Simulation summary

hexagonal CoSn intermetallic (space group P6/mmm, No. 191); DFT-r2SCAN; crystal density 8.61 g/cc; formation energy ΔE<sub>cp</sub> relative to the most competing phases 56 meV atom⁻¹; cohesive energy per atom 3.90 eV/atom; DOS at the Fermi level 0.49 per eV per atom
monoclinic Zn<sub>2</sub>Ta<sub>2</sub>O<sub>7</sub> (zinc tantalum oxide) (space group C2/m, No. 12); DFT-HSE06; calculated bandgap 5.13 eV